crystal  system  theory  result
the fifth transition state in the aqueous cleavage of the Si-Ge bond of SiF3-Ge(SiH3)3 (a cluster model of SiGe) by OH⁻  3 further explicit waters, etchant at 1 mol/L, associative path; at this point: H transfer  ωB97M-V/SMD//B3LYP-D4  charge of the central Si in Knizia's intrinsic atomic orbital scheme 2.00 e; intrinsic atomic orbital (IAO) charge of the departing germanium -0.46 e
transition state 3 of the SiH2(GeH3)-GeH3 + HF2⁻ reaction in water (Si–Ge scission pathway, cluster model of SiGe)  2 further explicit waters, etchant at 1 mol/L, associative path; at this point: Si-F forms and 2 H transfers  ωB97M-V/SMD//B3LYP-D4  charge of the central Si in Knizia's intrinsic atomic orbital scheme 0.95 e; intrinsic atomic orbital (IAO) charge of the departing germanium -0.30 e; Wiberg bond index (WBI) for the incipient Si–F bond 0.20
the second intermediate in the aqueous cleavage of the Si-Si bond of SiH(OSiH3)(SiH3)-SiH3 (a cluster model of silicon's native oxide) by HF2⁻ with NH4⁺  3 further explicit waters, etchant at 1 mol/L, its parts already together, associative path; at this point: with the bond broken and a new group on the center  ωB97M-V/SMD//B3LYP-D4  charge of the central Si in Knizia's intrinsic atomic orbital scheme 1.27 e; intrinsic atomic orbital (IAO) charge of the departing silicon -0.27 e; Si–F Wiberg index for the newly created bond 0.59
fourth intermediate in the aqueous cleavage of the Si-Si bond of SiF3-Si(SiH3)(GeH3)2 (a cluster model of SiGe) by HF2⁻  3 further explicit waters, etchant at 1 mol/L, associative path; at this point: with the bond broken and a new group on the center  ωB97M-V/SMD//B3LYP-D4  charge of the central Si in Knizia's intrinsic atomic orbital scheme 2.01 e; intrinsic atomic orbital (IAO) charge of the departing silicon -0.42 e; Si–O Wiberg index for the newly created bond 0.40
second intermediate in the aqueous oxidation of the Si-Ge bond of Si(OH)3-Ge(SiH3)3 (a cluster model of SiGe) by HO2⁻  3 further explicit waters, etchant at 1 mol/L, multistep oxidation; at this point: with the bond broken and a new group on the center  ωB97M-V/SMD//B3LYP-D4  charge of the central Si in Knizia's intrinsic atomic orbital scheme 1.95 e; intrinsic atomic orbital (IAO) charge of the departing germanium -0.59 e
fourth transition state in the aqueous cleavage of the Si-Ge bond of SiH2(GeH3)-GeH3 (a cluster model of SiGe) by F⁻ with NH4⁺  3 further explicit waters, etchant at 1 mol/L, its parts already together, associative path; at this point: H transfer  ωB97M-V/SMD//B3LYP-D4  charge of the central Si in Knizia's intrinsic atomic orbital scheme 0.90 e; intrinsic atomic orbital (IAO) charge of the departing germanium -0.16 e
the fourth transition state in the aqueous cleavage of the Si-Si bond of SiF3-SiF3 (a cluster model of silicon) by HF2⁻  3 further explicit waters, etchant at 1 mol/L, associative path; at this point: 2 H transfers  ωB97M-V/SMD//B3LYP-D4  charge of the central Si in Knizia's intrinsic atomic orbital scheme 2.10 e; intrinsic atomic orbital (IAO) charge of the departing silicon 1.24 e
third TS of the aqueous SiF3-Ge(SiH3)3 + HF reaction (Si-Ge bond-breaking pathway, cluster model of SiGe)  3 further explicit waters, etchant at 1 mol/L, associative path; at this point: Si-O forms and H transfer  ωB97M-V/SMD//B3LYP-D4  charge of the central Si in Knizia's intrinsic atomic orbital scheme 2.11 e; intrinsic atomic orbital (IAO) charge of the departing germanium -0.49 e; Wiberg bond index (WBI) for the incipient Si–O bond 0.32